Computed values

- O interstitial defect in amorphous InGaZnO4, cooling rate = 270 K/ps, O_a–O_b peroxo species when q = 0, r(O_a–Zn) = 1.94, 1.98 Å, r(O_b–Zn) = 1.93 Å, r(O_b–In) = 2.15 Å: HSE06 (relaxed in HSE06) (remark: a learned potential made the glass; not checked against measurements, and a related check on crystals missed; the RPA puts such levels lower in energy; one site in one model) (2-/0) defect level below the bottom of the conduction band 0.73 eV